Formula & Space group & Case & Theory & Remark & Result \\
\hline
scheelite-type NaReO4 (001) & - & 8.7 Å film & SevenNet-l3i5 (machine-learned potential) & - & surface formation energy 0.16 J/m2 \\
ScZn2 & P-62m & V_{Sc}^{0} center, 27-atom cell, Sc-rich & r²SCAN & - & formation enthalpy 2.71 eV \\
PtSSe & Cm & 2D sheet, 1 layer & rVV10 & doubtful & electron affinity 4.52 eV \\
La4NP2Sb & Cmcm & - & PBEsol & - & V/N 27.6 Å³ per atom \\